Computed values

Calculations on a defect pair of a substitutional phosphorus impurity at the nitrogen site and a substitutional fluorine impurity at the nitrogen site in wurtzite gallium nitride (charge +1, spin 1/2, about C1 symmetry, nucleus: Ga with 4 N at 1.93 to 1.95 Å, 5.17 Å from the atom with the most spin) with hybrid DFT (HSE06) (remark: this charge is never the stable one; the sign means little, as η is near 1) yield a ⁶⁹Ga quadrupole coupling constant of -5.57 MHz and an electric field gradient asymmetry parameter of 0.90.